| Formula | Symmetry | Theory | States at the Fermi level [per eV per atom] |
|---|---|---|---|
| BaPt3GaSi | Cmcm | r²SCAN | 0.30 |
| Y2NiRuGa4 | Amm2 | r²SCAN | 0.67 |
| telluronevskite (Bi3TeSe2) | P-3m1 | r2SCAN+rVV10 | 0.026 |
| Ca4MgGa2 | R-3m | r²SCAN | 0.63 |
| Ta14Pt | P42/mnm | r²SCAN | 0.69 |
| Ti3Ni3PdAs4 | Pm | r²SCAN | 0.17 |
| cubic antiperovskite manganese copper nitride | - | r²SCAN | 0.29 |
| Hf2Ir3Sn2 | R3m | r²SCAN | 0.49 |
| CaRu2C2 | I4/mmm | r²SCAN | 0.34 |
| Ni9Pt2Sb | P4/mmm | r²SCAN | 1.12 |
| HfPd5Si | P4/mmm | r²SCAN | 0.20 |
| YZr2Ag | P4mm | r²SCAN | 0.73 |